Calculated properties

According to HSE06, polar orthorhombic (Pca21) Hf0.5Zr0.5O2 with Ca on 6.25% of the cation sites and Ta on 12.5% of the cation sites (stress-free, one quasi-random Hf13Zr13Ta4Ca2O64 cell, single domain, axis 1 the long one and 3 along the polarization as counted from fluorite) (remark: not checked against measurements) has an elastic constant C44 of 87 GPa, an elastic constant C55 of 76 GPa and an elastic constant C66 of 119 GPa.
According to optB88-vdW//rev-vdW-DF2, Si₃H₈_ad → SiH₃SiH₂_ad + SiH₃_ad on I-precovered NbSi₂(101̄2) (Si-term., 5.2 I_ad/nm²) (slab cell with a surface area of 1.53 nm²) (remark: the same calculation in rev-vdW-DF2 missed its lab check on clean surfaces' barriers; the layer rearranges into a higher form than its reference, and a lower one may exist; an adsorbed state may be short-lived; DFT didn't follow the whole path) has a reverse activation barrier from the separately adsorbed products of 2.00 eV.
According to PBEsol on r2SCAN geometries, the recoil ejection of H from the surface of H/Si(100)-(2×1) (1 H per dimer atom) + HF (5.1 nm⁻²) (momentum imparted along the outward normal to the topmost atom, H, held to the surface by 1 H-Si bond, 1.18 nm² surface cell at 0 K) (remark: the same calculation in r2SCAN missed its lab check on differences between elements' cohesive energies) has a frozen-atom removal energy (to take neutral H far away with every atom frozen) of 3.87 eV.
According to HSE06, migration of the chromium interstitial in θ-Al₂O₃ (path: the lowest for long-range travel along one line, charge 0) (remark: a rival form or path lies close; the supercell may bias an open shell's anisotropy; not checked against measurements) has a lowest principal value of the saddle's elastic dipole less the ground state's orientation average (positive if it expands the crystal) of -1.9 eV, a middle principal value of the saddle's elastic dipole less the ground state's orientation average (positive if it expands the crystal) of -0.5 eV and a highest principal value of the saddle's elastic dipole less the ground state's orientation average (positive if it expands the crystal) of 1.1 eV.
According to PBEsol, the Bᵢ defect in sphalerite-type CdTe (in the lowest-energy configuration along its migration path) (remark: not checked against measurements) has a relaxation volume (charge +3, Fermi level at the valence band top) of 60.7 Å³ and a relaxation volume (charge +3, Fermi level at the conduction band bottom) of 94.6 Å³.
At the collision-limit rate theory on PW6B95-D3(BJ)//ωB97X-D3(BJ) level, the homogeneous gas reaction in which ZrH₃F and SiH₄ swap ligands to yield ZrH₄ and SiH₃F (remark: not checked against measurements; no saddle was found, and the real rate may be far lower) shows a log10 of an upper bound on the rate constant in cm³ molecule⁻¹ s⁻¹ (100 °C, high-pressure limit) of -27.2, a log10 of an upper bound on the rate constant in cm³ molecule⁻¹ s⁻¹ (200 °C, high-pressure limit) of -23.4, a log10 of an upper bound on the rate constant in cm³ molecule⁻¹ s⁻¹ (300 °C, high-pressure limit) of -20.9 and a log10 of an upper bound on the rate constant in cm³ molecule⁻¹ s⁻¹ (400 °C, high-pressure limit) of -19.1.
According to HSE06 on r2SCAN geometries, a Ga atom (bonded to 5 O at 1.84 to 2.15 Å) in amorphous In-Ga-Zn oxide (In:Ga:Zn = 2:3:1) (defect-free, quenched sample 5) (remark: such values missed their lab check; a learned potential made the glass) has a quadrupole coupling C_Q of ⁷¹Ga of -22.8 MHz.
According to HSE06, Ga on Hf's site next to Si on Hf's site in HfZrO4 [Pc] (polar orthorhombic phase, Hf and Zr in alternate (001) planes, charge 0, spin 1/2, about C1 symmetry, nucleus: Si with 6 O at 1.74 to 1.91 Å, part of the defect, 1.74 Å from the atom with the most spin) (remark: a lower, rearranged state exists) has a net spin on the atom (in its Voronoi cell) of -0.013 electrons, a net s spin on the atom (in its PAW sphere) of -0.004 electrons, a net p spin on the atom (in its PAW sphere) of -0.008 electrons and a net d spin on the atom (in its PAW sphere) of -0.002 electrons.
At the harmonic transition-state theory on r2SCAN+rVV10//rev-vdW-DF2 level, CH₃CHCH₂(ads) → CH₂CHCH₂(ads) + H(ads) on Si-terminated IrSi(011), axes b < a < c, at an Si precoverage of 15.3 nm⁻² (slab cell with a surface area of 1.57 nm²) (remark: the same calculation in rev-vdW-DF2 missed its lab check on clean surfaces' barriers; the surface itself rearranges; the barrier may be too high, as the path starts above the reactants' lowest state; the layer is metastable) shows a log10 of the forward rate constant in s⁻¹ (200 °C) of -3.6, a log10 of the forward rate constant in s⁻¹ (300 °C) of -0.6 and a log10 of the forward rate constant in s⁻¹ (400 °C) of 1.5.
At the B3LYP-D4/C-PCM level, the second transition state in the aqueous cleavage of the Si-O bond of Si(OH)2F-OH by water (3 further explicit waters, in pure water, associative path; at this point: 2 H transfers) shows a Si-O distance (bond to the leaving group) of 1.678 Å and a magnitude of the imaginary frequency of 585 cm-1.
At the r2SCAN on r2SCAN+rVV10 geometries level, the reaction Y-O + HCl → Y-Cl + H-O of one molecule with one Y-O bond in glassy Y₂O₃ (on average for 3 bonds taken as representative) (remark: the same calculation in r2SCAN+rVV10 missed its lab check on reaction energies; a learned potential made the glass; the search is unsure in glasses with a metal; at some sites the attacked bond doesn't fully break; at some sites it includes a lasting rearrangement of the glass) shows a reaction energy (from the free gas and the empty glass, negative if favourable) of -0.15 eV.
According to HSE06 on r2SCAN+rVV10 geometries, a freestanding (001)-oriented HfO₂ thin film 6 cation layers thick, cut from the ferroelectric orthorhombic Pca2_1 phase (polar c axis, 2 H₂O adsorbed on each surface per 26 Å² cell, surfaces labeled by the as-cut polarization) (remark: not checked against measurements; the film left that phase as it relaxed, and what it became depends on the search; sensitive to the arrangement of H) has a vacuum level at the polarization's positive face minus that at its negative face of -0.46 eV.
At the HSE06 on r2SCAN geometries level, a Ga atom (bonded to 5 O; 3.37 Å from the defect) at an O vacancy holding one H (charge +1; as H on metal; the missing O was bonded to 2 In and 2 Ga; nearest metals Ga at 1.6 Å, In at 2.2 Å, In at 2.3 Å, Ga at 2.6 Å and Ga at 3.6 Å) in amorphous ternary oxide containing indium and gallium in a mole ratio of 1 to 1 (remark: such values missed their lab check; a learned potential made the glass) shows a quadrupole coupling C_Q of ⁷¹Ga of -18.6 MHz.
According to rev-vdW-DF2, AlI3 adsorbed on Al/Ni-terminated NiAl(110) precovered with 8.5 CO per nm² (0.94 nm² cell) (remark: this method missed its lab check on clean surfaces) has an adsorption energy (negative if bound) of -0.52 eV.
According to ωB97M-V/SMD//B3LYP-D4, the third transition state in the aqueous cleavage of the Ge-Ge bond of Ge(GeH3)(OH)2-GeH3 (a cluster model of germanium) by water (4 further explicit waters, in pure water, associative path; at this point: H transfer) has an intrinsic atomic orbital charge on the central Ge of 1.35 e and an intrinsic atomic orbital charge on the leaving Ge of -0.19 e.
According to CCSD(T)//ωB97X-D3(BJ), the gas-phase abstraction BBr3 + GeH3 → BBr2 + GeH3Br (remark: the same calculation in ωB97M-V missed its lab check on activation energies; its basis overbinds saddles with such heavy atoms, so the barrier is probably too low) has an activation enthalpy at 298 K (from separated reactants, doublet path) of 63.8 kJ/mol.
At the LAK on r2SCAN geometries level, a Ga atom (bonded to 5 O; to 4 O without the defect; 3.65 Å from the defect) at interstitial H (charge -1; as H on metal; nearest metals Ga at 1.5 Å, Zn at 2.0 Å, Ga at 3.0 Å, Ga at 3.3 Å and Ga at 3.3 Å) in amorphous Ga-Zn oxide (Ga:Zn = 5:1) (remark: such values missed their lab check; a learned potential made the glass; usually not the lowest form at this charge; includes a lasting rearrangement of the glass) shows a quadrupole coupling C_Q of ⁷¹Ga of 26.1 MHz.
According to a mean-field microkinetic model on RPBE//rev-vdW-DF2 (worse than guessing on published processes), thermal ABC-type ALD of NiSi (A = NiCl₂, B = Si₂Cl₆, C = H₂) on Ni/Si-terminated NiSi(111) (doses: 10 Pa for 2 s then 100 Pa for 10 s then 100 Pa for 10 s, with 5 s purges) (remark: this model missed its lab check; growth may be false or begin too cold, as the functionals may put it too far downhill; growth from the precursor alone may be false; no growth of NiSi; not yet steady; a gap in growth may be false, as a full layer can jam in the model) has a net Ni growth per cycle (400 °C) of 0.056 atoms/nm² and a net Si growth per cycle (400 °C) of -0.0073 atoms/nm².
According to r2SCAN, a free-standing 0.93 nm diameter [010] nanowire of Ru2Si [Pnma] (21 atoms per repeat, as Ru14Si7) (remark: magnetic here, unlike the bulk, perhaps spuriously) has a mean change in bond length on relaxing from the ideal cut of -1.5 % and a largest distance between nuclei across the wire of 8.2 Å.
At the ωB97M-V/C-PCM//B3LYP-D4 level, H₃PO₄-assisted hydrolysis of the B-O bond in B(OH)₂-OSi(OH)₃ (a borosilicate glass cluster model) in aqueous solution (extra explicit waters: 3, etchant: 1 M, mechanism: associative) (remark: this method missed its lab check) shows a Gibbs energy of the product complex relative to the separated reactants (25 °C) of 23.9 kJ/mol.
At the rev-vdW-DF2 level, the band of the antisymmetric La-O stretch of O bonded to three La and Si (2 modes per cell) at the reacting site after the step SiMe3(NMe2) → SiMe3* + NMe2* on uncovered hexagonal La₂O₃(0001) (1.2 nm² per periodic cell) (remark: the product may have lower forms) shows a mean length of the stretching bonds of 2.639 Å.
At the r2SCAN level, tetragonal (P42/nmc) HfO2 with N on 3.12% of the anion sites and H on 3.12% of the anion sites (stress-free, Hf32O60N2H2 cell) (remark: the same calculation in r2SCAN+rVV10 missed its lab check; the tetragonal cell is distorted, and is tetragonal only on average; linear only in small fields; functionals disagree widely) shows a mean static permittivity (at fixed strain) of 44.0, a lowest principal static permittivity (at fixed strain) of 19.0, a middle principal static permittivity (at fixed strain) of 46.8 and a highest principal static permittivity (at fixed strain) of 66.1.
At the RPBE//rev-vdW-DF2 level, Cl transfer to the surface (SiHCl₃* → SiHCl₂* + Cl*) on the Si-terminated (112) slab of tetragonal MoSi₂ with a preadsorbed F layer of 14.5 atoms nm⁻² (slab cell with a surface area of 1.24 nm²) (remark: the surface itself rearranges; the layer rearranges into a higher form than its reference, and a lower one may exist; an adsorbed state may be short-lived; the layer has a lower arrangement that the search missed; may include a further rebuilding of the surface) shows a reverse activation barrier from the separately adsorbed products of 2.58 eV.
According to DD-PBE0 on HSE06 geometries, the F_O-Mg_Zr complex in monoclinic ZrO₂ (charge 0, spin 1/2, on the O site with 3 Zr at a mean 2.09 Å, about C1 symmetry, nucleus: Zr with 7 O at 2.03 to 2.26 Å, 2.2 Å from the atom with the most spin) (remark: this charge is never the stable one) has a quadrupole coupling eQVzz/h of ⁹¹Zr of 14.7 MHz and a net spin on the atom (in its Voronoi cell) of -0.012 electrons.